Simulation summary

Crystal	Symmetry	System	Method	Remark	Result
ferroelectric lithium tantalate	-	Br_O	G0W0@r2SCAN + r2SCAN relaxation energies	an unsure finite-size correction; the host's gap is unsure; not converged with the cell's size; not checked against measurements	transition level above valence band (+5/+3) 1.09 eV
reaction Si(CH3)2* → SiCH3* + CH3* on Al/Cu-terminated η2-CuAl(001) (axes b < c < a)	-	-	r2SCAN+rVV10//rev-vdW-DF2	the same calculation in rev-vdW-DF2 missed its lab check	activation barrier from the adsorbed reactant 0.68 eV
antipolar orthorhombic (Pbca) Hf0.5Zr0.5O2 with Al on 12.5% of the cation sites and W on 6.25% of the cation sites	-	stress-free, one quasi-random Hf13Zr13Al4W2O64 cell	LDA	not checked against measurements	energy relative to the polar Pca21 phase 14.7 meV per formula unit
pristine Pd(111)	-	surface Pd atom (bonded to 9 Pd, and to Si of the adsorbate; 0.1 Å above the adsorbate-free surface's top heavy atom; one of 3 alike) beside reacted SiCl4 (split into Cl3Si (on Pd) and Cl (on Pd)), surface concentration Γ = 0.95 nm⁻²	RPBE ΔSCF on r2SCAN+rVV10 geometries	its lab check passed, but had no case like this; other products may be lower	core-level Pd 3d5/2 binding energy (from the Fermi level, calibrated to one measured line) 335.31 eV; core-level Pd 3d5/2 binding-energy shift (relative to the substrate's own line) 0.22 eV
an extra Co atom in organosilicate glass (SiCOH) with CH2 as a quarter of its bridges	-	charge +1, mean over cells	r2SCAN	the glass is a bond-switching model	Bader charge of Co (at the transition state of migration) 0.81 e; net spin moment (at the transition state of migration) 2 μB; distance from Co to its nearest atom (at the transition state of migration) 2.05 Å; strain energy of the glass (at the transition state of migration) 0.53 eV
Ga3AlP4	P-43m	Sc on Al's site, an ordered alloy, in the growth that favours it most, with chemical potentials relative to the elements of -2.35 eV for Sc and -0.44 eV for Al	r2SCAN with HSE06 band edges	the defect may not keep this charge in a larger cell; not checked against measurements	formation energy with Fermi level at valence band top (charge -2) 6.93 eV
bulk solid GaF3	R-3c	etch reaction GaF3(s) + 3 Htfac(g) → Ga(tfac)3(g) + 3 HF(g) (tfac = trifluoroacetylacetonate)	r2SCAN+rVV10	-	overall reaction energy per atom removed 1.51 eV
A-lanthanum oxide	-	Ge_La-Va_O, charge 0, spin 1/2, on the O site with 4 La at a mean 2.39 Å, about Cs symmetry, nucleus: La with 7 O at 2.40 to 2.74 Å, 5.59 Å from the atom with the most spin	DD-PBE0 on HSE06 geometries	this charge is never the stable one	net spin on the atom (in its Voronoi cell) 0.002 electrons